Calculated properties

PBEsol+DMFT predicts that a Zn_Pd center in Pt2PdNi6 in P42/mnm (1 in every 4 substituted) has a long-time d-shell moment in the paramagnet (maximum over sites) of 0.433 μB and a largest instantaneous d-shell magnetic moment of 1.056 μB.
PBEsol+DMFT gives a Ru_Tc center in alpha-TcCl3 (1 in every 6 substituted) a long-time d-shell moment in the paramagnet (maximum over sites) of 0.539 μB and a largest instantaneous d-shell magnetic moment of 1.820 μB.
PBEsol+DMFT gives KGeVCl6 in P312 a long-time d-shell moment in the paramagnet (maximum over sites) of 2.029 μB and a largest instantaneous d-shell magnetic moment of 2.239 μB.
PBEsol+DMFT gives a neutral Vac_O center (next to 6 Mg) in Mg3VO4 in Pm-3m (periodic cell with 32 atoms) a long-time d-shell moment in the paramagnet (maximum over sites) of 2.912 μB and a largest instantaneous d-shell magnetic moment of 2.989 μB.